Computed values

| compound | symmetry | case | theory | remark | electron effective mass m* [m0] |
|---|---|---|---|---|---|
| AlAuSe4Si | I-4, #82 | - | SCAN | - | 0.18 |
| Cu2MnS4Ti | Fmm2, #42 | in the unit cell of Cu2MnZrS4 | HISS | - | 0.88 |
| CoH6KZn | P312, #149 | - | TASK | - | 1.25 |
| Pb4CdS4Te | I4/m | +1% uniaxial strain along [100], other dimensions held | DFT (PBEsol) | - | 0.22 |
| MgHgZn3Se5 | Imm2 | - | r2SCAN meta-GGA | - | 0.12 |
| BeMn2Se2Te | P3m1, #156 | - | HSE06 hybrid DFT | not the ground state | 1.00 |
| ordered Cd0.8Mg0.2Se | I-4, #82 | - | SCAN+rVV10 | - | 0.12 |
| Ca6HfS8 | Fm-3m | - | DFT (PBEsol) | - | 0.52 |
| Mg2Zn3S5 | Imm2 | - | DFT (PBEsol) | - | 0.20 |
| Sn2S3Se | P3m1 | - | r²SCAN+D3(BJ) | - | 0.37 |
| CCl6Ga4O | R3m, #160 | - | rev-vdW-DF2 | - | 1.39 |
| Al5Ga3N8 | C222 | - | r2SCAN meta-GGA | - | 0.35 |
| Pb7STe6 | C2/m | -0.5% biaxial strain in the (001) plane | r2SCAN meta-GGA | doubtful | 0.15 |
| GaIn3SSe3 | Cm, #8 | (100) in-plane biaxial strain of -2% | DFT-LDA | - | 0.13 |
| zinc blende Si0.5Ge0.5 | F-43m, #216 | - | HSE06 hybrid DFT | - | 0.26 |
| Li2CP2 | I4/mmm | - | TPSS | doubtful | 0.30 |